Computed values

MnNiP (F-43m, cubic) | PBE | computed Eg 0.00 eV
Ba2Zn4BiAs3 (P21/m) | r2SCAN | crystal density 6.51 g/cc | energy relative to competing phases 11 meV atom⁻¹ | cohesive energy (E_coh) 2.83 eV per atom